crystal	case	method	remark	shortest interfacial Si–Mo bond, adsorbate Si to surface Mo [Å]	shortest interfacial H–Mo bond, adsorbate H to surface Mo [Å]	max. Si-H bond length (adsorbate) [Å]	Si–Si bond length in the adsorbate [Å]
Si2H6 adsorbed on Mo(110) with an O precoverage of 8.0 nm⁻²	1.12 nm² cell	rev-vdW-DF2	the layer rearranges into a higher form than its reference, and a lower one may exist; an adsorbate has partly split; an adsorbed state may be short-lived; it may split as it lands	2.49	1.85	1.73	2.86
SiH3SiH2 adsorbate on a tetragonal MoSi2(112) slab with Si termination and a pre-existing Mo adlayer of 19.4 atoms nm⁻²	1.24 nm² cell	rev-vdW-DF2	a pose with a barely broken bond is lower; an adsorbed state may be short-lived	2.51	1.79	1.83	2.42